formula & space group & system & method & remark & ΔEf [eV] \\
\hline
intermetallic Fe₄Co₄Ni₅ & I4/m & neutral nickel-site vacancy (next to 4 Fe and 8 Ni), 26-atom cell, from the pure elements & vdW-DF2 & doubtful: it includes the strain energy of another functional's geometry & 0.73 \\
intermetallic Ru₂InSn & P4/mmm & neutral tin-site vacancy, 32-atom cell, from the pure elements & PET-OMat-S (machine-learned potential) & - & 3.06 \\
zirconium oxide (Zr₄O) & Pm3̄m & neutral oxygen-site vacancy, 40-atom cell, O-rich & DFT-r2SCAN & - & 6.48 \\
intermetallic La₃Au₈Al₃ & P1̄ & neutral gold-site vacancy (site 4 of 4), 28-atom cell, from the pure elements & WC & doubtful: it includes the strain energy of another functional's geometry & 1.85 \\
Cd6ZnSe3Te4 & P1 & neutral Cd vacancy (site 3 of 6), 28-atom cell, from the pure elements & DFT-r2SCAN & - & 3.40 \\
intermetallic AuCu₅Sn₄ & P1 & neutral copper-site vacancy (next to 2 Au, 3 Cu and 5 Sn), 30-atom cell, from the pure elements & DFT (LDA) & doubtful: it includes the strain energy of another functional's geometry & -0.23 \\
zirconium indium nitride (Zr₄InN₃) & P6₃/mmc & neutral zirconium-site vacancy (3-fold site), 48-atom cell, from the pure elements & DFT (LDA) & doubtful: it includes the strain energy of another functional's geometry & 3.77 \\
rubidium sodium iridium chloride (Rb₂NaIrCl₆) & I4/m & neutral interstitial chlorine, 30-atom cell, from the pure elements & DFT-PBEsol & - & 0.96 \\
ordered Cd₀.₂Hg₀.₈Te & I4̄ & neutral interstitial tellurium, 30-atom cell, from the pure elements & SevenNet-0 (machine-learned potential) & - & 0.79 \\
Ni2PO5 & Fddd & neutral Ni-on-P antisite, 32-atom cell, from the pure elements & DFT (LDA) & doubtful: it includes the strain energy of another functional's geometry & 5.61 \\
Co3NiGe8 & C2 & neutral Co vacancy (site 3 of 3), 36-atom cell, from the pure elements & r2SCAN+rVV10 & - & 1.20 \\
cadmium zinc telluride (Cd₅Zn₂Te₇) & R3m & neutral tellurium antisite on the cadmium site (site 1 of 5), 42-atom cell, from the pure elements & DFT-HSE06 & doubtful: it includes the strain energy of another functional's geometry & 2.70 \\
Cd4S3Se & P-4m2 & neutral Se vacancy, 32-atom cell, from the pure elements & DFT-PBEsol & - & 2.72 \\
Pb₄S₂SeTe & Pm & neutral sulfur antisite on the selenium site, 32-atom cell, from the pure elements & SevenNet-0 (machine-learned potential) & doubtful: it includes the strain energy of another functional's geometry & 0.09 \\
ScHfIrPd & F-43m & neutral Hf-on-Ir antisite, 32-atom cell, from the pure elements & DFT-PBEsol & - & 3.13 \\
magnesium platinum gallium oxide (Mg₂PtGaO₆) & R3 & neutral oxygen-site vacancy (site 2 of 2), 40-atom cell, from the pure elements & MACE-MPA-0 (machine-learned potential) & - & 1.80 \\
intermetallic Rh₇Co₂ & P3̄1m & neutral rhodium-site vacancy (next to 2 Co and 10 Rh), 27-atom cell, Rh-rich & r2SCAN+rVV10 & not the ground state; doubtful: it includes the strain energy of another functional's geometry & 2.13 \\
MgHg₄STe₄ & Imm2 & neutral sulfur-site vacancy, 50-atom cell, from the pure elements & DFT (LDA) & doubtful: it includes the strain energy of another functional's geometry & 2.22 \\
dolomite-type CaCoC₂O₆ & - & neutral cobalt-site vacancy, 40-atom cell, from the pure elements & DFT-r2SCAN & doubtful & 3.77 \\
intermetallic Ni₄AuZn₃ & Pmma & neutral nickel antisite on the zinc site (site 3 of 3), 32-atom cell, from the pure elements & AM05 & doubtful: it includes the strain energy of another functional's geometry & 0.72 \\
TiSn₃S₅Se₃ & P1 & neutral selenium-site vacancy (site 1 of 3), 24-atom cell, from the pure elements & rVV10 & - & 0.72 \\
La₆NSe₃S₂ & C2/m & neutral lanthanum-site vacancy (site 1 of 2), 36-atom cell, from the pure elements & PET-OMAD-S (machine-learned potential) & - & 1.68 \\
intermetallic Ti₂WRu & P4/mmm & neutral tungsten-site vacancy, 32-atom cell, from the pure elements & DFT-r2SCAN & - & 2.51 \\
CaIn2SnTe4 & P2/m & neutral Sn interstitial, 32-atom cell, from the pure elements & DFT-r2SCAN & - & 1.20 \\
intermetallic AgAl & I4mm & neutral silver-site vacancy (site 2 of 4), 24-atom cell, Al-rich & r2SCAN+D3(BJ) & - & 0.82 \\
MgHf3Pd4 & P4/mmm & neutral Hf vacancy (site 3 of 3), 32-atom cell, from the pure elements & r2SCAN+SOC & - & 1.30 \\
InGa₆P₂As₅ & Cm & neutral arsenic antisite on the gallium site (site 1 of 6), 28-atom cell, from the pure elements & DFT-HSE06 & doubtful: it includes the strain energy of another functional's geometry & 2.66 \\
MnRhAsO & P4/nmm & neutral nitrogen in an interstitial position, 32-atom cell, from the pure elements & DFT-r2SCAN & - & 2.75 \\
Sr₃Sc₂Cu₂O₅Se₂ & I4/mmm & neutral scandium-site vacancy, 28-atom cell, from the pure elements & SevenNet-l3i5 (machine-learned potential) & - & 10.69 \\
niobium tungsten molybdenum selenide (NbWMo₂Se₈) & Imm2 & neutral selenium-site vacancy (site 3 of 4), 24-atom cell, from the pure elements & PET-MAD-S 1.6 (machine-learned potential) & doubtful: it includes the strain energy of another functional's geometry & 2.98 \\
magnesium platinum gallium silicide (Mg₄Pt₂GaSi) & P6̄m2 & neutral platinum antisite on the gallium site, 32-atom cell, from the pure elements & MACE-MPA-0 (machine-learned potential) & - & 0.58 \\
calcium gold germanide (CaAu₆Ge₂) & P4/mmm & neutral interstitial calcium, 36-atom cell, from the pure elements & r2SCAN+rVV10 & - & 0.01 \\